{"formula": "a 6-atom Sb cluster on monolayer 1T-HfS2", "case": "lowest form found, unreacted with the surface", "xc": "PBEsol", "remark": "the same calculation in r2SCAN+rVV10 missed its lab check", "−E_form per atom of the adsorbed cluster, relative to isolated adatoms (positive = stable) [eV]": 1.64, "single-atom removal energy, referenced to an isolated adatom on the surface [eV]": 1.51, "E_b = (E_slab + n E_atom − E_cluster/slab)/n [eV]": 2.65, "E_frag (4 + 2 atoms, fragments adsorbed) [eV]": 1.40, "E_frag (3 + 3 atoms, fragments adsorbed) [eV]": 1.26}
{"formula": "CCO* dissociation into CO* and C* on Mo(321) with 18.9 preadsorbed O atoms per nm²", "case": "1.11 nm² cell", "xc": "RPBE//rev-vdW-DF2", "remark": "the layer has a lower arrangement that the search missed; the surface itself rearranges; counts from the reactant's rearranged layer; may include a further rebuilding of the surface", "transition-state destabilization relative to the clean surface, both energies referenced to the gas (positive = less stable) [eV]": 4.66}
{"formula": "ZnInGaO4", "sg": "R3m", "case": "V on Zn's site, ordered model, charge +3, no free-carrier scattering, 1e20 defects/cm³", "xc": "r²SCAN + T-matrix and Boltzmann transport", "remark": "this method missed its lab check on dopants that give free carriers; the real, disordered material conducts heat much less well", "mean phonon-defect scattering rate at 1.5 THz (mass perturbation only) [ns⁻¹]": 0.027}
{"formula": "zinc-blende Si0.5Ge0.5", "case": "vacancy–gallium complex (V_Si–Ga_Si), an ordered alloy, charge 0, spin 1/2, about C1 symmetry", "xc": "DD-PBE0 on HSE06 geometries", "N↑ − N↓ summed over all Ga atoms [electrons]": 0.00, "N↑ − N↓ summed over all Ge atoms [electrons]": 0.65, "N↑ − N↓ summed over all Si atoms [electrons]": 0.35}
{"formula": "wurtzite-type Al0.67Sc0.33N doped with hafnium on 2.08% of the cation sites and carbon on 2.08% of the anion sites", "case": "stress-free, one quasi-random Al31Sc16HfCN47 cell, uniform polarization reversal through the layered hexagonal structure", "xc": "HSE06 on r²SCAN+rVV10 geometries", "calculated energy band gap (at the transition state) [eV]": 2.44}
{"formula": "α-Al2O3", "sg": "R-3c", "case": "F on O's site next to Hf on Al's site, in its lowest form at each charge", "xc": "HSE06", "remark": "not checked against measurements", "ΔV_rel (q = +1, E_F = E_V) [Å3]": 13.7, "relaxation volume in charge state +1 with the Fermi level at the conduction band minimum [Å3]": 22.0}
{"formula": "beta-Si3N4 (10-10) (clean surface)", "case": "surface N atom (bonded to 3 Si; 2.0 Å below the adsorbate-free surface's top heavy atom; one of 3 alike) beside intact adsorbed EtOH, coverage 0.76 per nm²", "xc": "r²SCAN ΔSCF on r²SCAN+rVV10 geometries", "remark": "its lab check passed, but had no case like this; a bond of the surface opens", "N 1s BE (vs. E_vac of the adsorbate-free surface, one-point calibration to experiment) [eV]": 403.23, "N 1s binding energy shift relative to the substrate peak [eV]": -0.28, "initial-state term of ΔE_B(N 1s) relative to the substrate line [eV]": -0.11, "final-state contribution to the N 1s core-level shift relative to the substrate peak [eV]": -0.17}
{"formula": "HfZrO4", "sg": "Pc", "case": "Si on Hf's site next to a vacancy of O, polar orthorhombic phase, Hf and Zr in alternate (001) planes, charge 0, at a 3-fold site of O, C1 symmetry, atom: the defect's Si, with 3 O and 1 Hf as neighbours", "xc": "PBEsol at r²SCAN's lattice", "remark": "the structure may be metastable in r2SCAN", "ω_E (stiffest axis, all other atoms clamped) [cm-1]": 481}